Calculated properties

formula & symmetry & system & functional & remark & energy change ΔE on forming the pair from isolated defects [eV] \\
\hline
rhombohedral Ti$_8$PbO$_9$ & R3m, No. 160 & near configuration & HISS & doubtful: it includes the strain energy of another functional's geometry & -0.043 \\
Ta8VN9 & Cc & middle pair & HSEsol & doubtful: it includes the strain energy of another functional's geometry & -0.077 \\
triclinic Zr$_{10}$Mo$_{10}$B$_2$C$_{13}$ & P-1, No. 2 & near configuration & PET-OMat-S (machine-learned potential) & doubtful: the cells may differ in a second way, such as a distortion that only some of them made, so their differences needn't come from the stated change & 0.022 \\
Mn6Co2Al7Ge & Amm2 & close pair & r2SCAN+rVV10 & doubtful: it includes the strain energy of another functional's geometry & 0.273 \\
monoclinic In$_7$FeSe$_8$ & Pm, No. 6 & middle pair & BEEF-vdW & doubtful: it includes the strain energy of another functional's geometry & -0.065 \\
orthorhombic Ta$_7$MoSi$_4$ & Immm, No. 71 & near configuration & HSE12s & doubtful: it includes the strain energy of another functional's geometry & 0.169 \\
triclinic NbGa$_5$Se$_9$ & P1, No. 1 & near configuration & PBEsol & - & -1.594 \\
AlZn5SeTe5 & P1 & close pair & AM05 & doubtful: it includes the strain energy of another functional's geometry & -0.715 \\
Cd4Zn4SeO7 & Cm & middle pair & PBEsol & - & -0.824 \\
Pt4Ag2Se7S & C2 & far pair & HSE06 & doubtful: it includes the strain energy of another functional's geometry & 0.044 \\
trigonal Ga$_8$BiSe$_7$ & P-3m1, No. 164 & middle pair & rVV10 & doubtful: the cell, or its vacuum, may be too small for this result & -0.138 \\
orthorhombic Ta$_4$ScV$_7$ & C222$_1$, No. 20 & middle pair & PBEsol & doubtful: the cell, or its vacuum, may be too small for this result & -0.282 \\
Ta8CuN9 & R3m & far pair & HISS & doubtful: it includes the strain energy of another functional's geometry & 0.019 \\
hexagonal Ta$_4$B$_7$P & P6/mmm, No. 191 & large pair separation & HSE06 & doubtful: it includes the strain energy of another functional's geometry & -1.372 \\
Pd7AuNi4Zn4 & Fd-3m & far pair & PET-OMat-S (machine-learned potential) & doubtful: the cells may differ in a second way, such as a distortion that only some of them made, so their differences needn't come from the stated change & 0.015 \\
orthorhombic ZnIn$_5$As$_5$Sb & Fmm2, No. 42 & middle pair & r²SCAN & doubtful: the reference from which the result counts may be unsound & -0.048 \\
monoclinic ordered Cs$_2$TlRhBr$_{0.5}$Cl$_{5.5}$ & Pm, No. 6 & middle pair & r²SCAN & - & -0.005 \\
W4SiSe7 & C2/m & middle pair & LDA & doubtful: it includes the strain energy of another functional's geometry & -0.696 \\
Bi3Sb3O3AsS5 & Cm & far pair & PBEsol+D3(BJ) & doubtful: it includes the strain energy of another functional's geometry & 1.129 \\
triclinic Ba$_3$CaRu$_2$O$_8$Cl & P1, No. 1 & large pair separation & r²SCAN & doubtful: the cells may be in different spin or electronic states, so their differences needn't come from the stated change & -2.147 \\
monoclinic Y$_2$Sc$_2$CdIn$_{11}$ & Cm, No. 8 & near configuration & r2SCAN+SOC & doubtful: the reference from which the result counts may be unsound & -0.099 \\
tetragonal Zr$_8$Zn$_7$Cu & I4/mmm, No. 139 & near configuration & r2SCAN+SOC & doubtful & 0.075 \\
monoclinic Cu$_4$Zn$_2$Sn$_2$CSe$_7$ & Cm, No. 8 & middle pair & PBEsol & - & 0.088 \\
monoclinic In$_3$Ga$_2$AlGeSb$_5$ & C2, No. 5 & near configuration & SCAN+rVV10 & doubtful: it includes the strain energy of another functional's geometry & 0.085 \\
triclinic PtAu$_5$Sn$_6$Sb$_6$ & P1, No. 1 & middle pair & HISS & doubtful: it includes the strain energy of another functional's geometry & -0.196 \\
monoclinic VIn$_{15}$ & C2, No. 5 & large pair separation & N12 & doubtful: it includes the strain energy of another functional's geometry & -0.223 \\
FeCo11Ni3Cu3 & P3 & far pair & HISS & doubtful: it includes the strain energy of another functional's geometry & -0.218 \\
cubic Hf$_4$PtAu$_7$Al$_4$ & F-43m, No. 216 & large pair separation & HSE06 & doubtful: it includes the strain energy of another functional's geometry & 0.291 \\
monoclinic Fe$_8$NiGa$_3$ & C2, No. 5 & large pair separation & HSE06 & doubtful: it includes the strain energy of another functional's geometry & 0.011 \\
Ti4Ag2Al9Fe & Cm & far pair & PBEsol & doubtful & 0.422 \\
triclinic Co$_2$S$_{25}$ & P1, No. 1 & large pair separation & LDA & doubtful: it includes the strain energy of another functional's geometry & -1.631 \\
monoclinic Ta$_{11}$TiAl$_3$C$_9$ & Cm, No. 8 & middle pair & r²SCAN & doubtful: the reference from which the result counts may be unsound & 0.283 \\